Computed values

At the r2SCAN+rVV10 level, the band of the bend of OH bonded to Si (the highest in wavenumber of 3 such; one mode per cell) at the reacting site before the step Mg-O-H* + HfCl4 → Mg-O-HfCl3* + HCl (earlier: MgCp2 binds at O-H and loses Cp as CpH, then H2O replaces the grafted group's Cp with OH, releasing CpH) on α-cristobalite SiO2(101) with 4.9 single silanols per nm² (1.6 nm² cell) (remark: not checked against measurements; other bonds also changed, which the equation doesn't show) shows an out-of-plane IR intensity per cell of 30 km/mol. According to rev-vdW-DF2, the band of the Mo-Si stretch of Si bonded to Mo and three Si (mixed with the motion of the slab's own bonds; one mode per cell) at the reacting site after the step Si-H* + Mo(NtBu)2(NMe2)2 → Si-Mo(NtBu)2(NMe2)* + HNMe2 on hydrogen-terminated silicon (100)-(2×1) with one hydrogen atom at each end of every dimer (computational cell 1.2 nm² in area) (remark: not checked against measurements; the product may have lower forms) has an out-of-plane IR intensity per cell of 0.0 km/mol. At the r2SCAN+rVV10 level, the band of the bend of OH bonded to Ga and In (the highest in wavenumber of 3 such; one mode per cell) at the reacting site after the step O-H* + O-AlCl2* → (O)2AlCl* + HCl (earlier: AlCl3 monomer binds at O-H and loses Cl as HCl) on a-InGaZnO$_4$ with 6.9 surface OH sites per nm² (computational cell 1.2 nm² in area) (remark: not checked against measurements; one small patch, and a learned potential made the glass; other bonds also changed, which the equation doesn't show; the product may have lower forms) shows an out-of-plane IR intensity per cell of 3.4 km/mol. At the rev-vdW-DF2 level, the band of the Hf-O stretch of O bonded to Hf and Mo (mixed with the antisymmetric Hf-N stretch of NH bonded to two Hf and Mo; the higher in wavenumber of 2 such; one mode per cell) at the reacting site after the step N-H* + MoO2Cl2 → N-MoO2Cl* + HCl on aminated monoclinic HfO2(001), with 3.8 bridging NH2 and 3.8 bridging OH per nm² (1.1 nm² cell) (remark: not checked against measurements; the product may have lower forms; less sure, as it couples to atoms that were held) shows an out-of-plane IR intensity per cell of 0.0 km/mol.